TiGeO4 (#65), Cu(Ti)
functional: the study of a defect (r2SCAN, against HSE06's band edges)
defect formation energy (DFE) with EF at the center of the band gap, under defect-favoring growth conditions: 1.68 eV